With DFT-PBEsol, we obtain for Mo_Al in AlO4W in C2/m, monoclinic (1/8 substitution) a net spin moment of the cell of 2.999 μB and a largest spin moment on one atom of 1.367 μB.

With DFT-PBEsol, we obtain for Bi_Se (site 1 of 2) in Cu3PS2Se2 in Pmn2_1, orthorhombic (1/8 substitution) (remark: doubtful: the moment doesn't fit the electron count, so bands are partly filled on this k-mesh) a net spin moment of the cell of 0.704 μB and a largest spin moment on one atom of 0.117 μB.

With DFT-PBEsol, we obtain for H_O (4-fold site) in GdNbO4 in C2/c, monoclinic (doped with 12.5% hydrogen) a net spin moment of the cell of 13 μB and a largest spin moment on one atom of 6.803 μB.

Calculations on neutral V_Zn in C2N4SrZn in P2_1/m, monoclinic (simulation box of 32 atoms) with DFT-PBEsol (remark: doubtful: the moment doesn't fit the electron count, so bands are partly filled on this k-mesh) yield a net spin moment of the cell of 0.637 μB and a largest spin moment on one atom of 0.069 μB.

Calculations on a neutral Br vacancy in Cs2MoBr6 in Fm-3m (36-atom cell) with DFT-HSE06 yield a net spin moment of the cell of 9 μB and a largest spin moment on one atom of 2.227 μB.

Calculations on neutral V_Ni in double perovskite MnNiO6Sc2 (simulation box of 40 atoms) with vdW-DF2 (remark: not the ground state) yield a net spin moment of the cell of 16 μB and a largest spin moment on one atom of 2.712 μB.

Calculations on Sn_Ga (site 4 of 7) in AlGa7P2Sb6 in Cm, monoclinic (1/21 substitution) with N12 (remark: doubtful: the moment doesn't fit the electron count, so bands are partly filled on this k-mesh) yield a net spin moment of the cell of 0.574 μB and a largest spin moment on one atom of 0.082 μB.

Calculations on Ni_Cr in AuCrF6 in R-3, rhombohedral (1/4 substitution) with TM yield a net spin moment of the cell of 8.001 μB and a largest spin moment on one atom of 2.034 μB.

Calculations on Ta substituting for Zr in BaZrO3 in R-3c (1 in 6) with r2SCAN+rVV10 (remark: doubtful) yield a net spin moment of the cell of 0.251 μB and a largest spin moment on one atom of 0.065 μB.

With DFT-r2SCAN, we obtain for Se_Cl in Cl2H4MnO2 in C2/m, monoclinic (1/8 substitution) (remark: not the ground state) a net spin moment of the cell of 19 μB and a largest spin moment on one atom of 4.550 μB.

With WC, we obtain for N_O (site 1 of 4) in MgNiO7P2 in C2, monoclinic (1/21 substitution) a net spin moment of the cell of 7 μB and a largest spin moment on one atom of 1.680 μB.

With mBJ, we obtain for In substituting for Mg (site 2 of 4) in Mg7ZnO8 in R-3m (14.3% In) (remark: doubtful) a net spin moment of the cell of 0.220 μB and a largest spin moment on one atom of 0.079 μB.

Calculations on Au_Si in rutile-type O2Si (1/16 substitution) with DFT-PBEsol yield a net spin moment of the cell of 1 μB and a largest spin moment on one atom of 0.436 μB.

Calculations on Na substituting for Ge in orthorhombic CuGeO3 in Pmma (1 in 6) with MS-B86bl (remark: not the ground state) yield a net spin moment of the cell of 5 μB and a largest spin moment on one atom of 0.750 μB.

Calculations on Bi_Sn in Au2Cs2S4Sn in C2/c, monoclinic (1/4 substitution) with mBEEF yield a net spin moment of the cell of 1.008 μB and a largest spin moment on one atom of 0.140 μB.

Calculations on Cr_V (site 2 of 4) in CaO10V4 in Pm, monoclinic (1/8 substitution) with HISS yield a net spin moment of the cell of 1 μB and a largest spin moment on one atom of 0.968 μB.

With DFT-PBEsol, we obtain for H substituting for O in CrGaB2O6 in R-3 (1 in 24) a net spin moment of the cell of 13 μB and a largest spin moment on one atom of 3.461 μB.

With DFT-HSE06, we obtain for P substituting for C in rhombohedral graphite (C) in R-3m (1 in 50) (remark: doubtful) a net spin moment of the cell of 0.000 μB and a largest spin moment on one atom of 0.000 μB.

Calculations on Fe substituting for Cd in rock-salt CdS in Fm-3m (1 in 27) with DFT-r2SCAN (remark: doubtful: the moment doesn't fit the electron count, so bands are partly filled on this k-mesh) yield a net spin moment of the cell of 4.75 μB and a largest spin moment on one atom of 3.853 μB.

Calculations on Hf_Ta in N7Nb4Ta2V in P-6m2, hexagonal (doped with 16.7% hafnium) with DFT-r2SCAN (remark: doubtful) yield a net spin moment of the cell of 0.232 μB and a largest spin moment on one atom of 0.027 μB.

Calculations on Cl_O in antiperovskite Ba3OSn in Pm-3m, cubic (1/8 substitution) with DFT-HSE06 yield a net spin moment of the cell of 3 μB and a largest spin moment on one atom of 0.167 μB.

With DFT-r2SCAN, we obtain for neutral V_Cl (site 2 of 2) in CaCl3In in Cmcm, orthorhombic (simulation box of 30 atoms) a net spin moment of the cell of 1 μB and a largest spin moment on one atom of 0.146 μB.

Calculations on a neutral Bi vacancy in YCd2BiO6 in R3 (40-atom cell) with PBEsol+SOC yield a net spin moment of the cell of 4.998 μB, a largest spin moment on one atom of 0.610 μB and a largest orbital moment on one atom, in size of 0.017 μB.

Calculations on neutral V_S (site 2 of 7) in a sheet of Hf4S7Se (simulation box of 36 atoms) with DFT-HSE06 (remark: doubtful) yield a net spin moment of the cell of 0.500 μB and a largest spin moment on one atom of 0.072 μB.